Pd₂Si (P6̄2m, hexagonal), freestanding [21̄1̄0]-oriented nanowire, 0.96 nm in diameter,, 33 atoms/cell, cell formula Pd₂₂Si₁₁, 300 K, I ∥ wire axis | RPBE on rescaled r2SCAN geometries (remark: not checked against measurements; partly reconstructed from the ideal cut; very sensitive to the Fermi level) | ballistic conductance 3.50 G₀ | ballistic conductance per cross-sectional area 0.366 ×10¹⁵ S/m² | ratio to the bulk's ballistic conductance per area 1.02 | ratio to the bulk's conductivity (at the same constant relaxation time) 0.355
WC (P-6m2), free-standing 1.86 nm diameter [2-1-10] nanowire, 76 atoms per repeat, as W38C38, 300 K, current along the wire | r2SCAN (remark: not checked against measurements; magnetic here, unlike the bulk, perhaps spuriously) | ballistic conductance (Fermi level shifted by -0.2 eV) 13.6 G₀ | ballistic conductance (Fermi level shifted by -0.1 eV) 16.0 G₀ | ballistic conductance (Fermi level shifted by +0.1 eV) 15.2 G₀ | ballistic conductance (Fermi level shifted by +0.2 eV) 13.8 G₀